DFT (PBE) predicts that MoNi9 [#2] has a volume of 11.3 Å³ per atom.
hybrid DFT (HSE06) gives RbRaBr3 [Pnma] a calculated band gap of 5.03 eV.
DFT (r2SCAN) gives Os2SbAsTe2 [#2] a density of 10.75 g/cm³ and a cohesive energy of 4.55 eV/atom.
r2SCANh gives NaLaS2 [#141] a net moment of 0.00 μB per atom.
DFT (PBE) gives MnOF [#92] an energy of formation of -1.98 eV per atom.
DD-r2SCANH predicts that rocksalt NaF has an excess of the least direct gap over the band gap by DD-r2SCANH of 0.00 eV.
HSEsol predicts that Cs4Sb2I3Cl9 [#8] has a calculated least direct gap of 1.22 eV, a calculated band gap with spin-orbit coupling of 1.03 eV, a density of 3.78 g/cm³ and an energy above competing phases of 32 meV/atom.
DFT (r2SCAN) predicts that Mn2Ir2Al [#166] has a largest atomic moment of 3.73 μB, a magnetisation of 0.02 T, a size of the spin polarisation at Fermi level of 1 % and a lead of parallel spins over the best other order of -86 meV per magnetic atom.